First-principles data

Q: What does DFT (r2SCAN) give for Ti2TaWCo8Ni4 (Fmm2)?
A: The density of electronic states g(E) within roughly 0.4 eV on either side of the Fermi level is 0.506 states/eV per atom, the DOS spin polarization near EF is -66.37 % and the maximum spin magnetic moment on a single atom is 0.939 μ_B.

Task: estimate the r2SCAN+D4 result for Ba2AuO2Br (R-3m).
Answer: ΔHf -2.3 eV atom⁻¹

Task: estimate the DFT-PBEsol result for a neutral selenium-on-tellurium antisite defect (SeTe) in Sc₄TeSe₃ (No. 47) (relative to the pure elements, supercell of 32 atoms).
Answer: ΔEf -1.2 eV

Task: estimate the LAK result for ScIn₃Cr₂O₁₂ (No. 38).
Answer: electron band mass 1.47 mₑ

Experimentally, bulk CdSe (P63mc) has a band gap of 1.7 eV (300 K).
Q: What does DFT-PBEsol give for the (100) CdSe surface (No. 59) (10.8 Å thin film)?
A: The computed band-gap energy is 1.3 eV.

Task: estimate the r2SCAN+rVV10 result for a sheet of NiCuS4 (C2/c) (2 layers).
Answer: work function φ 5.2 eV

Q: What does PET-OMat-S (machine-learned potential) give for the (112̄0) Cd₃ZnS₄ surface (No. 160) (4.0 Å thin film)?
A: The E_surf is 0.3 J/m^2.

Task: estimate the DFT (r2SCAN) result for the (0001) Mg₃YCu₃ surface (No. 176) (4.4 Å thin film).
Answer: E_surf 1.1 J/m^2